First-principles data

[Boltzmann equation in the hybrid HSE06] Hg3ZnTe4 (I-42m), temperature: 300: phonon ⟨Γ/ω⟩ at room temperature (HSE06, BTE) = 6.21 %, off-diagonal fraction κOD/κL at room temperature from phonon Boltzmann transport at the HSE06 level = 8.54 %
[r2SCAN, Reuss's bound at 300 K] CaRu2C2 (Fddd): r2SCAN Reuss-averaged bulk modulus at room temperature = 197.3 GPa
[r2SCAN+U] Co2Mn3O8 (Pmn21) (remark: without scattering by spins): κph,a (300 K, r2SCAN+U BTE) = 22.78 W m⁻¹ K⁻¹, lattice thermal conductivity along the b axis at room temperature (BTE, r2SCAN+U) = 22.15 W m⁻¹ K⁻¹, κph ∥ c (300 K, BTE, r2SCAN with Hubbard U) = 10.42 W m⁻¹ K⁻¹, largest eigenvalue of κ_lat (r2SCAN+U, phonon BTE, T = 300 K) = 22.78 W m⁻¹ K⁻¹, average κL at room temperature without isotope scattering (r2SCAN+U, phonon BTE) = 18.50 W m⁻¹ K⁻¹
[r²SCAN] Ag2MnGeS4 (I-4): calculated density = 4.43 g/cm^3, signed distance to the hull of all other phases (positive above) = -8 meV atom⁻¹, cohesive energy per atom = 3.60 eV/atom
[r²SCAN] Th3In2C (111) surface (Cmmm): surface energy σ = 1.01 J m⁻²
[r²SCAN] Pd16B3 (C2/c): calculated electronic band gap = 0.00 eV
[r²SCAN] Ti3Zn2O (P4132): calculated density = 6.11 g/cm^3, signed distance to the hull of all other phases (positive above) = -7 meV atom⁻¹, cohesive energy per atom = 4.45 eV/atom, density of states at the Fermi level = 0.64 per eV per atom
[r2SCAN+rVV10] Si2(CN2)N2 (100) surface (Aea2): VBM depth below vacuum = 6.80 eV
[vdW-DF-cx] CuRuO4 (Cmmm): magnetization M = 0.00 Bohr magnetons per atom
[phonons alone in r2SCAN, at 300 K] Ho2Pt8B (Pm): r2SCAN electron mean free path at room temperature = 4.3 nm
[r2SCAN+rVV10] MgTc (P4/nmm): plasma frequency along the a axis = 5.13 eV, unscreened plasma frequency along b = 5.13 eV, c-axis plasma frequency = 1.67 eV, ħω_p (largest principal component) = 5.13 eV
[HSE06] CsPrCdTe3 (Cmcm) (remark: 4f levels left out): calculated electronic band gap = 2.25 eV